Computed values

[DFT-PBEsol] Mg3IrGa3Ge2(10-10) surface (space group P-62m), 5.9-Å-thick slab: work function = 4.2 eV